Calculated properties

r2SCAN+rVV10 run on Sr2PuBr6 [No. 12] finished: b-axis hole effective mass = 1.8 m_e
r2SCAN run on alpha-CdP2O6 finished: hole mass parallel to the c-axis = 2.9 m_e, hole effective mass along the a axis = 7.5 m_e, b-axis hole effective mass = 8.8 m_e
r2SCAN run on NaV5Se8 [Cm] finished: hole effective mass at 15° from [10−1] = 3.8 m_e, b-axis hole effective mass = 5.1 m_e, hole effective mass at 26° from [101] = 12 m_e
r2SCAN+rVV10 run on YBiTe3 [P21/m] finished: mh* (17° from c*) = 0.59 m_e, b-axis hole effective mass = 0.80 m_e, mh* (17° from a) = 1.1 m_e
r2SCAN+U+rVV10 run on FrMnCl3 [No. 194] finished: hole effective mass mh* in the (001) plane = 6.5 m_e
r2SCAN run on orthorhombic BaCu2S2 finished: b-axis hole effective mass = 0.39 m_e, hole mass parallel to the c-axis = 1.6 m_e, hole effective mass along the a axis = 2.0 m_e
r2SCAN+U run on Sr3CoTaO7 [No. 41] finished: hole effective mass along the a axis = 0.62 m_e, b-axis hole effective mass = 0.63 m_e
r2SCAN run on Sr(NH2)2 [P21/c] finished: b-axis hole effective mass = 1.0 m_e, hole effective mass along [101] = 1.1 m_e, hole effective mass along [10−1] = 5.8 m_e
r2SCAN run on Rb3Rh2H9 [P63/mmc] finished: hole mass parallel to the c-axis = 29 m_e
r2SCAN run on Ra3(AsO4)2 [No. 166] finished: hole effective mass mh* in the (001) plane = 7.3 m_e, hole mass parallel to the c-axis = 4.1 m_e
r2SCAN run on Ba3Hf2ZrO9 [No. 164] finished: hole effective mass mh* in the (001) plane = 2.1 m_e, hole mass parallel to the c-axis = 2.1 m_e
r2SCAN+rVV10 run on Rb3KLi2Bi2 [No. 156] finished: hole effective mass mh* in the (001) plane = 1.0 m_e, hole mass parallel to the c-axis = 4.2 m_e
r2SCAN run on TlAgAu2F8 [No. 82] finished: hole effective mass mh* in the (001) plane = 2.6 m_e, hole mass parallel to the c-axis = 43 m_e
r2SCAN+U run on Ac3Al2CrO9 [No. 164] finished: hole effective mass mh* in the (001) plane = 4.0 m_e, hole mass parallel to the c-axis = 3.7 m_e
r2SCAN run on Mg3PdO2(BO3)2 [C2/m] finished: hole effective mass at 37° from the normal to the bc plane = 1.2 m_e, hole effective mass at 37° from the c axis = 1.7 m_e, b-axis hole effective mass = 3.6 m_e
r2SCAN+rVV10 run on C15H21BrO2 [No. 4] finished: mh* (2° from a) = 3.4 m_e, b-axis hole effective mass = 5.8 m_e
r2SCAN run on SrGaSiH [P3m1] finished: hole effective mass mh* in the (001) plane = 0.54 m_e, hole mass parallel to the c-axis = 0.58 m_e
r2SCAN run on Th3MoN6 [No. 36] finished: hole mass parallel to the c-axis = 0.90 m_e, b-axis hole effective mass = 3.4 m_e, hole effective mass along the a axis = 14 m_e
r2SCAN run on Sm2Mo4O15 [P-1] finished: hole effective mass at 17° from [10−1] = 16 m_e, hole effective mass at 7° from [101] = 46 m_e
r2SCAN run on AgPbSbS3 [P21/c] finished: mh* (15° from a) = 0.62 m_e, mh* (15° from c*) = 3.4 m_e, b-axis hole effective mass = 4.0 m_e
r2SCAN+rVV10 run on C14H17NO2 [P21] finished: mh* (4° from a) = 4.2 m_e, b-axis hole effective mass = 11 m_e, mh* (4° from c*) = 36 m_e
r2SCAN run on NiGeS [Pca21] finished: b-axis hole effective mass = 0.31 m_e, hole mass parallel to the c-axis = 0.78 m_e, hole effective mass along the a axis = 0.99 m_e
r2SCAN run on BiTaO4 [No. 8] finished: hole mass parallel to the c-axis = 0.94 m_e, hole effective mass along a* = 3.3 m_e, b-axis hole effective mass = 5.9 m_e
r2SCAN+rVV10 run on K2PbCeS4 [P2/m] finished: mh* (8° from a) = 0.47 m_e, b-axis hole effective mass = 1.4 m_e, mh* (8° from c*) = 3.6 m_e